Calculated properties

In₂RhEu (Cmcm, #63) by DFT (r2SCAN) => G 25.7 GPa, E-modulus 68.7 GPa, Poisson's coefficient ν 0.34, theoretical density 8.80 g cm⁻³, bulk modulus −V(∂P/∂V) 68.9 GPa, universal anisotropy factor AU 2.9
AlCo₂Y₂ (C2/c, #15) by DFT (r2SCAN) => incompressibility 83 GPa
H2SO5 (Pbca) by r²SCAN+rVV10 => energy spacing of the two uppermost valence bands 0.00 eV
NiHf₂ (I4/mcm, #140) by DFT (r2SCAN) => absolute value of the nuclear quadrupole coupling constant of nickel 4.54 MHz, highest ν_NQR(Ni) 2.27 MHz
Hg₃FrF₇ (C2/m, #12) by DFT (r2SCAN) => number of 5d electrons per mercury atom in filled states 9.9, mercury 5d band centre (filled states only, valence band top at zero) -3.94 eV, number of 2p electrons per fluorine atom in filled states 5.7, fluorine 2p band centre (filled states only, valence band top at zero) -2.25 eV
Ga₃LiFr₂F₁₂ (R3̄m, #166) by DFT (r2SCAN) => atomic volume 15.0 Å³ per atom
Ga₄Sr₃Ge₄ (C2/m, #12) by DFT (r2SCAN) => volume-specific absorption cross-section σ_abs/V of a small sphere in H₂O (400–700 nm) 13 μm²/μm³, volume-specific absorption cross-section σ_abs/V of a small sphere in H₂O (700–1350 nm) 5.6 μm²/μm³
AgFr₃F₆ (C2/m, #12) by DFT (r2SCAN) => calculated band gap 1.50 eV